DFT results

Q: What does r²SCAN give for freieslebenite (AgPbSbS$_{3}$)?
A: The Sb quadrupolar coupling magnitude is 217 MHz and the max. NQR freq. (Sb) is 63.1 MHz.